Computed values

CaGaI₃ (space group C2/m), (110) surface, 19.4 Å thick film
functional: DFT (LDA)
conduction band minimum below the vacuum level: 3.15 eV

Ag3AsO4 (space group R3c), H substituting for O (1-fold site), 1 in 16
functional: DFT-r2SCAN
a-axis lattice constant: 8.689 Å
average distance from the dopant atom to the nearest neighboring atom: 1.530 Å
relative change in volume per atom: 0.744 %

UPTe (space group I4/mmm), As substituting for P, 1 out of 10
functional: DFT (LDA)
electronic density of states near the Fermi level (within about 0.4 eV): 2.107 states/eV per atom
spin polarisation in the vicinity of the Fermi level: 59.20 %
total magnetization of the cell: 14.49 Bohr magnetons
maximum spin magnetic moment on a single atom: 1.326 Bohr magnetons

In₂GaAl₃Sb₆ (space group P4̄m2), neutral F interstitial, relative to the pure elements, supercell of 24 atoms
functional: DFT-PBEsol
defect formation enthalpy ΔHf: -2.85 eV

Cs₂PbSn₂Te₄ (space group C2/m), (010) surface, 8.8 Å thick film
functional: DFT-HSE06
conduction band minimum below the vacuum level: 3.31 eV

Pt₂In₃ (space group P3̄m1), Rh substituting for Pt, 1 out of 12
functional: DFT-PBEsol
electronic density of states near the Fermi level (within about 0.4 eV): 0.269 states/eV per atom

La3CoSn (space group Pm-3m), Ir substituting for Co, 1 in 8
functional: BLYP
electronic density of states near the Fermi level (within about 0.4 eV): 0.755 states/eV per atom

Ru₂PtCuAl₂ (space group Cmmm), (010) surface, 12.6 Å thick film
functional: mBEEF
remark: doubtful: it includes the strain energy of another functional's geometry
surface energy per unit area: 2.61 J m-2